First-principles data

Task: estimate the transition-state theory on rev-vdW-DF2//r2SCAN+rVV10 (no better than guessing on published processes) result for the initial uptake of tricarbonyl(trimethylenemethane)ruthenium after the inhibitor CF3COOH (100 Pa; a layer with a one-molecule gap in each cell wherever it stays) on adsorbate-free Ru(0001) against model SiOCH (methylated a-SiO<sub>2</sub>, 2.8 Si-bound CH<sub>3</sub> and 1.4 OH per square nanometre) (under 10 Pa of precursor) (remark: this method missed its lab check on sticking probabilities; first steps on ideal surfaces, not a film's selectivity; one patch of a glass that a learned potential made; the slab may have a lower form; this approach missed its lab check on selectivity).
Answer: log10[uptake rate on Ru(0001) / uptake rate on SiOCH] at 150 °C -22.8